Simulation summary

| formula | symmetry | system | functional | remark | result |
|---|---|---|---|---|---|
| reaction CF3CH=CF2(g) → CF2CHCF2(g) + F(g) | - | parent molecule: 1,1,3,3,3-pentafluoropropene | B2GP-PLYP-D3(BJ)//ωB97X-D3(BJ) | not checked against measurements | BDE(0 K) 4.98 eV |
| monoclinic ZrO2 | P21/c | interstitial H next to interstitial H, charge 0, atom: O with 3 Zr at 2.04 to 2.19 Å, 1.9 Å from the defect | r²SCAN | - | ground-state Bader charge of O -1.30 e; Bader charge difference Δq of O (defective minus pristine crystal) 0.00 e |
| reaction Mo((CH3)3CN)2(N(CH3)2)2* → Mo(CH3C(CH2)(CH3)N)((CH3)3CN)(N(CH3)2)2* + H* on Mo(111) | - | - | rev-vdW-DF2 | - | carbon-hydrogen distance in the activated complex (bond being broken) 1.54 Å; absolute value of the transition-state imaginary frequency, frozen slab 943 1/cm; q_ads(TS), net Bader charge -2.32 e; zero-point energy correction to the forward activation energy -0.17 eV |
| gas-phase reaction e + SiHClI2 → SiHI2 + Cl⁺ + 2e | - | - | PBE0-D3(BJ)//ωB97X-D3(BJ) | not checked against measurements | minimum energy thermochemically required for the reaction at 0 K 17.33 eV |
| β-Si3N4(0001) with 6.0 NH2 and 6.0 NH per nm² | - | etch step (*N)2SiF2 + HCOOH(g) → (*N)SiF2(OCHO) + *NH (HCOOH breaking the Si-N back bond; once the site has reacted with 1 HF; the site also has a dative bond to *NH2), 1.50 nm² cell | RPBE//r2SCAN+rVV10 | not checked against measurements | initial-state adsorption energy E_ad (negative for binding) -0.22 eV |
| a free-standing (01-12) film of 8 cation layers cut from α (corundum, R-3c) Al2O3 | - | indexed on a 4.8 × 4.8 × 13.0 Å cell, 2×2 cell, bare, doped with 1 Y for Al per 97 Å² cell, dopants in the middle layers | r2SCAN on r2SCAN+rVV10 geometries | not checked against measurements | solution energy (taking up bixbyite Y2O3 and giving off corundum) 2.591 eV per Y; absolute difference in vacuum-level step between the doped and undoped films 0.20 eV |
| m-hafnium oxide | - | pair made of the oxygen vacancy and the oxygen vacancy, charge -3, spin 1/2, on the O site with 4 Hf at a mean 2.20 Å and the O site with 4 Hf at a mean 2.20 Å, about Ci symmetry, nucleus: Hf with 6 O at 2.07 to 2.28 Å, with the most spin, mean of 2 alike | DD-PBE0 on HSE06 geometries | - | N↑ − N↓ in the atom's Voronoi cell 0.145 electrons |
| BAs | F-43m | slip by 1/2[1-10] on (111), in the shuffle set, with 10×10²⁰ free electrons per cm³ | LDA on r2SCAN geometries | not checked against measurements | unstable stacking fault energy γ_usf with relaxation only normal to the slip plane 2610 mJ/m² |